Simulation summary

| Compound | System | Theory | Remark | Result |
|---|---|---|---|---|
| conversion of S(O)2(OH)(OOH) and Si2H6 to H2SO4 and SiH3(OSiH3) in an aqueous medium | 1 molar in pure water, molecules treated as undissociated, explicit solvent omitted | r2SCAN-D4/SMD//B3LYP-D4 | checked against only a few measurements | reaction Gibbs energy Δ_rG at 25 °C -503.8 kJ/mol |
| aqueous reaction H2O2 + H14Si9 (SMILES [SiH2]1[SiH]2[SiH2][SiH]3[SiH2][SiH]1[SiH2][SiH]3[SiH2]2) → H2O + H14OSi9 (SMILES O[Si]12[SiH2][SiH]3[SiH2][SiH]([SiH2][SiH]1[SiH2]3)[SiH2]2) | 1 molar in pure water, molecules treated as undissociated, explicit solvent omitted | LC-ωPBE-D3(BJ)/SMD//B3LYP-D4 | checked against only a few measurements | reaction Gibbs energy Δ_rG at 25 °C -395.1 kJ/mol |
| conversion of Si(OH)2(OSiH3)(CH2CH2CH2NH2) and H2O to Si(OH)3(CH2CH2CH2NH2) and SiH3(OH) in an aqueous medium | 1 molar in pure water, molecules treated as undissociated, explicit solvent omitted | ωB97M-V/C-PCM//B3LYP-D4 | checked against only a few measurements | reaction Gibbs energy Δ_rG at 25 °C 8.6 kJ/mol |
| the aqueous reaction H3PO4 + Si(OH)2(CH2Cl)(OSiH3) → Si(OH)2(CH2Cl)(OP(O)(OH)2) + SiH3(OH) | undissociated molecules at 1 mol/L in pure water, no explicit solvent | r2SCAN-D4/SMD//B3LYP-D4 | checked against only a few measurements | reaction Gibbs energy Δ_rG at 25 °C 12.4 kJ/mol |
| conversion of H2O and SiH3(NHSiH3) to SiH3(NH2) and SiH3(OH) in an aqueous medium | 1 molar in pure water, molecules treated as undissociated, explicit solvent omitted | ωB97M-V/C-PCM//B3LYP-D4 | checked against only a few measurements | reaction Gibbs energy Δ_rG at 25 °C -34.2 kJ/mol |
| the aqueous reaction HOOCCOOH + Al(OH)2(OAl(OH)2(H2O))(H2O) → Al(OH)2(OC(O)(C(O)(OH)))(H2O) + Al(OH)3(H2O) | undissociated molecules at 1 mol/L in pure water, no explicit solvent | r2SCAN-D4/SMD//B3LYP-D4 | checked against only a few measurements | reaction Gibbs energy Δ_rG at 25 °C 18.2 kJ/mol |
| aqueous reaction H8F2O5Si5 (SMILES F[Si]1(F)O[SiH2]O[SiH2]O[SiH2]O[SiH2]O1) + H2O → SiF2(OH)(OSiH2OSiH2OSiH2OSiH2OH) | 1 molar in pure water, molecules treated as undissociated, explicit solvent omitted | DLPNO-CCSD(T)/CBS//B3LYP-D4 plus ωB97M-V/SMD solvation | checked against only a few measurements | reaction Gibbs energy Δ_rG at 25 °C 27.0 kJ/mol |
| aqueous reaction H3PO4 + Si(OH)3(NHSi(OH)3) → Si(OH)3(NH2) + Si(OH)3(OP(O)(OH)2) | 1 molar in pure water, molecules treated as undissociated, explicit solvent omitted | DLPNO-CCSD(T)/CBS//B3LYP-D4 plus ωB97M-V/SMD solvation | checked against only a few measurements | reaction Gibbs energy Δ_rG at 25 °C -34.5 kJ/mol |
| conversion of H2O and B(OH)2(NHSiH3) to SiH3(NH2) and B(OH)3 in an aqueous medium | 1 molar in pure water, molecules treated as undissociated, explicit solvent omitted | DLPNO-CCSD(T)/CBS//B3LYP-D4 plus ωB97M-V/SMD solvation | checked against only a few measurements | reaction Gibbs energy Δ_rG at 25 °C -24.3 kJ/mol |
| reaction H3PO4 + SiH(OH)(SiH3)2 → H2O + P(O)(OH)2(OSiH(SiH3)2) in water | 1 molar in pure water, molecules treated as undissociated, explicit solvent omitted | ωB97M-V/C-PCM//B3LYP-D4 | checked against only a few measurements | reaction Gibbs energy Δ_rG at 25 °C 4.3 kJ/mol |
| aqueous reaction Si(CH3)2(OCH2CH3)(CH2OC(O)(C(CH3)(=CH2))) + H2O → Si(OH)(CH3)2(CH2OC(O)(C(CH3)(=CH2))) + CH3CH2OH | 1 molar in pure water, molecules treated as undissociated, explicit solvent omitted | LC-ωPBE-D3(BJ)/SMD//B3LYP-D4 | checked against only a few measurements | reaction Gibbs energy Δ_rG at 25 °C -10.0 kJ/mol |
| conversion of H2O and Si(OH)3(NHSiF3) to SiF3(NH2) and Si(OH)4 in an aqueous medium | 1 molar in pure water, molecules treated as undissociated, explicit solvent omitted | ωB97M-V/SMD//B3LYP-D4 | checked against only a few measurements | reaction Gibbs energy Δ_rG at 25 °C -44.6 kJ/mol; Δ_rE (electronic) -26.2 kJ/mol |
| conversion of SiF2(CH2SiH3)2 and H2O to SiH3(CH3) and SiF2(OH)(CH2SiH3) in an aqueous medium | 1 molar in pure water, molecules treated as undissociated, explicit solvent omitted | LC-ωPBE-D3(BJ)/SMD//B3LYP-D4 | checked against only a few measurements | reaction Gibbs energy Δ_rG at 25 °C -86.7 kJ/mol |
| conversion of HF and Si(OH)(CH2SiH3)3 to SiH3(CH3) and SiF(OH)(CH2SiH3)2 in an aqueous medium | 1 molar in pure water, molecules treated as undissociated, explicit solvent omitted | PBE0-D3(BJ)/SMD//B3LYP-D4 | checked against only a few measurements; the continuum hydrates HF too weakly | reaction Gibbs energy Δ_rG at 25 °C -127.5 kJ/mol |
| conversion of NH2OH and Ge(OH)2(SiH3)2 to Ge(OH)2(ONH2)(SiH3) and SiH4 in an aqueous medium | 1 molar in pure water, molecules treated as undissociated, explicit solvent omitted | LC-ωPBE-D3(BJ)/SMD//B3LYP-D4 | checked against only a few measurements | reaction Gibbs energy Δ_rG at 25 °C -25.1 kJ/mol |
| conversion of H2O and GeH2(OH)(SiH3) to GeH2(OH)2 and SiH4 in an aqueous medium | 1 molar in pure water, molecules treated as undissociated, explicit solvent omitted | LC-ωPBE-D3(BJ)/SMD//B3LYP-D4 | checked against only a few measurements | reaction Gibbs energy Δ_rG at 25 °C -29.0 kJ/mol |
| the aqueous reaction HF + Si(OH)2(OSiH3)2 → H2O + SiF(OH)(OSiH3)2 | undissociated molecules at 1 mol/L in pure water, no explicit solvent | ωB97M-V/C-PCM//B3LYP-D4 | checked against only a few measurements | reaction Gibbs energy Δ_rG at 25 °C -28.4 kJ/mol |
| reaction in water with HF and Sn(OH)3(OSi(OH)3) as reactants and SiF(OH)3 and Sn(OH)4 as products | 1 molar in pure water, molecules treated as undissociated, explicit solvent omitted | r2SCAN-D4/SMD//B3LYP-D4 | checked against only a few measurements; the continuum hydrates HF too weakly | reaction Gibbs energy Δ_rG at 25 °C -43.3 kJ/mol |
| aqueous reaction between HCl and the [In(OH)3(NH2)]⁻ anion yielding NH3 and [InCl(OH)3]⁻ | 1 molar in pure water, molecules treated as undissociated, explicit solvent omitted | PBE0-D3(BJ)/SMD//B3LYP-D4 | checked against only a few measurements | reaction Gibbs energy Δ_rG at 25 °C -146.4 kJ/mol |
| aqueous reaction between H2O and the [SiH2(OH)(BH3)]⁻ anion yielding SiH2(OH)2 and [BH4]⁻ | 1 molar in pure water, molecules treated as undissociated, explicit solvent omitted | PBE0-D3(BJ)/SMD//B3LYP-D4 | checked against only a few measurements | reaction Gibbs energy Δ_rG at 25 °C -87.7 kJ/mol |
| reaction in water with H2O and Ti(OH)3(OSi(OH)3) as reactants and Si(OH)4 and Ti(OH)4 as products | 1 molar in pure water, molecules treated as undissociated, explicit solvent omitted | ωB97M-V/SMD//B3LYP-D4 | checked against only a few measurements | reaction Gibbs energy Δ_rG at 25 °C 3.1 kJ/mol; Δ_rE (electronic) 30.6 kJ/mol |
| conversion of CH3C(O)OOH and GeH(SiH3)3 to CH3COOH and Ge(OH)(SiH3)3 in an aqueous medium | 1 molar in pure water, molecules treated as undissociated, explicit solvent omitted | ωB97M-V/SMD//B3LYP-D4 | checked against only a few measurements | reaction Gibbs energy Δ_rG at 25 °C -343.7 kJ/mol; Δ_rE (electronic) -351.4 kJ/mol |
| conversion of SiF3(SiH3) and H2O to SiF3(OH) and SiH4 in an aqueous medium | 1 molar in pure water, molecules treated as undissociated, explicit solvent omitted | PBE0-D3(BJ)/SMD//B3LYP-D4 | checked against only a few measurements | reaction Gibbs energy Δ_rG at 25 °C -102.6 kJ/mol |
| the aqueous reaction Si(OCH3)3(CH=CH2) + H2O → Si(OH)(OCH3)2(CH=CH2) + CH3OH | undissociated molecules at 1 mol/L in pure water, no explicit solvent | ωB97M-V/C-PCM//B3LYP-D4 | checked against only a few measurements | reaction Gibbs energy Δ_rG at 25 °C -9.4 kJ/mol |
| the aqueous reaction HF + SiF3(CH2SiH3) → SiH3(CH3) + SiF4 | undissociated molecules at 1 mol/L in pure water, no explicit solvent | ωB97M-V/SMD//B3LYP-D4 | checked against only a few measurements; the continuum hydrates HF too weakly | reaction Gibbs energy Δ_rG at 25 °C -93.4 kJ/mol; Δ_rE (electronic) -89.0 kJ/mol |
| conversion of SiF3(OSiH3) and NH2OH to SiF3(ONH2) and SiH3(OH) in an aqueous medium | 1 molar in pure water, molecules treated as undissociated, explicit solvent omitted | ωB97M-V/C-PCM//B3LYP-D4 | checked against only a few measurements | reaction Gibbs energy Δ_rG at 25 °C 22.7 kJ/mol |
| reaction in water with HF and Ti(OH)3(OSi(OH)3) as reactants and SiF(OH)3 and Ti(OH)4 as products | 1 molar in pure water, molecules treated as undissociated, explicit solvent omitted | ωB97M-V/SMD//B3LYP-D4 | checked against only a few measurements; the continuum hydrates HF too weakly | reaction Gibbs energy Δ_rG at 25 °C -31.1 kJ/mol; Δ_rE (electronic) -9.4 kJ/mol |
| conversion of HF and SnH3(GeH3) to GeH3F and SnH4 in an aqueous medium | 1 molar in pure water, molecules treated as undissociated, explicit solvent omitted | r2SCAN-D4/SMD//B3LYP-D4 | checked against only a few measurements; the continuum hydrates HF too weakly | reaction Gibbs energy Δ_rG at 25 °C -12.2 kJ/mol |
| conversion of HF and Ge(OH)3(SGeH3) to GeF(OH)3 and SH(GeH3) in an aqueous medium | 1 molar in pure water, molecules treated as undissociated, explicit solvent omitted | LC-ωPBE-D3(BJ)/SMD//B3LYP-D4 | checked against only a few measurements; the continuum hydrates HF too weakly | reaction Gibbs energy Δ_rG at 25 °C -17.7 kJ/mol |
| conversion of CH3C(O)OOH and SiH3(GeH3) to CH3COOH and SiH2(OH)(GeH3) in an aqueous medium | 1 molar in pure water, molecules treated as undissociated, explicit solvent omitted | ωB97M-V/C-PCM//B3LYP-D4 | checked against only a few measurements | reaction Gibbs energy Δ_rG at 25 °C -406.1 kJ/mol |
| the aqueous reaction H3PO4 + Hf(OH)3(OAl(OH)2(H2O)) → P(O)(OH)2(OHf(OH)3) + Al(OH)3(H2O) | undissociated molecules at 1 mol/L in pure water, no explicit solvent | r2SCAN-D4/SMD//B3LYP-D4 | checked against only a few measurements | reaction Gibbs energy Δ_rG at 25 °C -8.2 kJ/mol |
| conversion of CH3C(O)OOH and Si(OH)(GeH3)(SiH3)2 to CH3COOH and Si(OH)(SiH3)2(OGeH3) in an aqueous medium | 1 molar in pure water, molecules treated as undissociated, explicit solvent omitted | LC-ωPBE-D3(BJ)/SMD//B3LYP-D4 | checked against only a few measurements | reaction Gibbs energy Δ_rG at 25 °C -442.1 kJ/mol |